intermediate formed during Si–O scission of the SiGe model cluster Si(GeH3)3-OH by aqueous HF, 3 further explicit waters, etchant at 1 mol/L, associative path; at this point: adduct by ωB97M-V/SMD//B3LYP-D4 → WBI of the Si–O bond to the leaving group 0.66, IAO partial charge of the central Si 0.86 e, IAO charge on the leaving O -0.86 e, Si-F WBO (newly formed bond) 0.35
third transition state in the aqueous cleavage of the Si-O bond of Si(CH2Cl)(CH3)2-OSiH3 (a cluster model of a silylated oxide or low-k film) by water, 3 further explicit waters, in pure water, associative path; at this point: Si-O breaks and 2 H transfers by ωB97M-V/SMD//B3LYP-D4 → WBI of the Si–O bond to the leaving group 0.31, IAO partial charge of the central Si 1.53 e, IAO charge on the leaving O -1.00 e
first transition state in the aqueous cleavage of the Si-O bond of Si(OH)3-OHf(OH)3 (a cluster model of a silicate of Hf) by F⁻, 3 further explicit waters, etchant at 1 mol/L, associative path; at this point: Si-F forms by ωB97M-V/SMD//B3LYP-D4 → WBI of the Si–O bond to the leaving group 0.78, IAO charge on the leaving O -0.98 e, Wiberg bond order (WBO) of the forming silicon–fluorine bond 0.28
second intermediate in the aqueous cleavage of the Si-O bond of Si(OSiH3)2F-OSiH3 (a cluster model of SiO2) by NH2OH (by its O), 3 further explicit waters, etchant at 1 mol/L, associative path; at this point: adduct by ωB97M-V/SMD//B3LYP-D4 → WBI of the Si–O bond to the leaving group 0.37, IAO partial charge of the central Si 1.91 e, IAO charge on the leaving O -0.85 e